DFT results

Crystal	Space group	Case	Method	Remark	Result
In-Ga-Zn oxide (amorphous, 2:3:1 metal atomic ratio)	-	O atom (bonded to 1 In and 2 Ga at 1.85 to 2.25 Å), defect-free, melt-quenched sample 6	HSE06 on r2SCAN geometries	such values missed their lab check; a learned potential made the glass	¹⁷O C_Q 4.28 MHz
amorphous indium zinc oxide with an atomic In:Zn ratio of 1:3	-	Zn atom (bonded to 4 O; 3.72 Å from the defect) at interstitial H (charge -1; as H on metal; nearest metals Zn at 1.6 Å, Zn at 1.9 Å, In at 2.2 Å, Zn at 3.0 Å and Zn at 3.1 Å)	DFT (r2SCAN)	such values missed their lab check; a learned potential made the glass; usually not the lowest form at this charge	electric quadrupole interaction constant C_Q(⁶⁷Zn) 24.0 MHz; EFG asymmetry parameter η 0.57
Pb2ZrTiO6	R3m	Ga on Ti's site	hybrid DFT (HSE06)	-	gallium displacement from the lattice site in the +3 charge state 0.15 Å
tetragonal Ti₂N	P4₂/mnm, #136	V_N–Cl complex, Cl adjacent to 6 Ti	DFT (r2SCAN)	not checked against measurements; the lowest interstitial has a host atom off its site, which may take a high barrier to reach; in the undisturbed crystal it would dissolve less, bind to vacancies more strongly and perhaps move faster	binding energy E_b between the vacancy and the Cl interstitial (zero-point vibrations omitted, positive if binding is favourable) 1.91 eV; interstitial Cl–vacancy binding energy including zero-point energy (positive = attractive) 1.91 eV
α-cristobalite SiO₂(101) with a single-silanol density of 4.9 nm⁻²	-	band of the C-C stretch of CH3 bonded to C (the lower in wavenumber of 2 such; one mode per cell) at the reacting site after the step O-H* + Ru(EtCp)(dmpd) → O-Ru(dmpd)* + EtCpH (dmpd = 2,4-dimethylpentadienyl), A_cell = 1.6 nm²	rev-vdW-DF2	not checked against measurements; the product may have lower forms	per-cell infrared absorption intensity for light polarized normal to the surface 0.3 km/mol
cubic GaAs	-	Kᵢ migration, path: the lowest for long-range travel, charge +1	DFT (r2SCAN)	-	diffusion barrier 1.34 eV
bare Ni(111)	-	ordered monolayer of the sulfonic acid C8H18O3S (R-SO3H → RSO3* + ½ H2, R = octyl), 4.81 molecules per nm², 1 per cell	BEEF-vdW on rev-vdW-DF2 geometries	this kind of calculation missed its lab check; such changes were mostly too negative	WF shift vs. uncoated substrate -0.45 eV
hydroxylated α-Al₂O₃(0001) surface with 15.3 nm⁻² of bridging OH	-	reaction O-H* + TiF4 → O-TiF3* + HF (first ligand exchange), lateral cell size 1.37 nm²	r2SCAN+rVV10	-	highest occupied level of the slab relative to the vacuum level after the reaction and removal of any gaseous product -6.78 eV; E_LUMO − E_vac of the slab after reaction, with any gaseous byproduct removed -2.78 eV; μ_after − μ_before for the surface in this step (per cell, outward component, without any gaseous product) -0.92 e Å